Computed values

Task: estimate the GGA-PBEsol result for Ag3Ni (space group P4/mmm) (-1% strain applied along the [110] axis).
Answer: lattice constant a 2.804 Å, lattice constant c 7.622 Å, theoretical density 10.60 g/cm³, average nearest-neighbour interatomic distance 2.670 Å, shortest Ni–X distance (X in the first shell) 2.626 Å and maximum distance from Ni to its first-shell neighbors 2.804 Å

Q: What does GGA-PBEsol give for hexagonal close-packed Mg?
A: The lattice constant a is 3.175 Å, the lattice constant c is 5.153 Å, the theoretical density is 1.794 g/cm³ and the average nearest-neighbour interatomic distance is 3.162 Å.
Experiment gives Mg (P63/mmc) a = 3.209, c = 5.213 Å (hcp, 293 K) and a density of 1.74 g/cm³ (HCP, 298 K).